Simulation summary

compound; system; method; remark; d(N_ads–Si_surf), shortest [Å]; d(N_ads–Ni_surf), shortest [Å]; maximum Hf-N bond elongation upon adsorption [%]; adsorbate net charge from Bader analysis [e]
bare (010) surface plane of NiSi (Pnma indexing, shortest cell edge along b); (cyclopentadienyl)tris(dimethylamido)hafnium adsorbed, slab cell with a surface area of 1.13 nm²; r²SCAN+rVV10; the slab has a lower form; 1.93; 2.08; 10; -0.16